Simulation summary

Li4 Mg1 P2 in R$\bar{3}$m, rhombohedral was studied in DFT-HSE06, where its calculated min. direct gap equals 2.07 eV.
Within DFT-HSE06, Cs3 P7 in R3, rhombohedral is found to have a calculated min. direct gap of 1.78 eV.
Cs2 F6 Rh1 Tl1 in Fm$\bar{3}$m, cubic was studied in r2SCAN+rVV10, where its calculated min. direct gap equals 2.58 eV.
Ag1 Bi2 Na1 O4 in C2, monoclinic was studied in DFT-HSE06, where its calculated min. direct gap equals 1.79 eV.
Within DFT-HSE06, half-Heusler TaRhSn is found to have a calculated min. direct gap of 2.10 eV.
Within r2SCANh, ReP2O7 in R-3 is found to have a calculated min. direct gap of 3.20 eV and a volumetric mass density of 4.39 g/cm³.
Br1 Cs1 F4 Tl4 in P4mm, tetragonal was studied in DFT-HSE06, where its calculated min. direct gap equals 3.22 eV.
Within DFT-r2SCAN, Ca1 Li1 O4 V1 in I$\bar{4}$, tetragonal is found to have a calculated min. direct gap of 3.69 eV.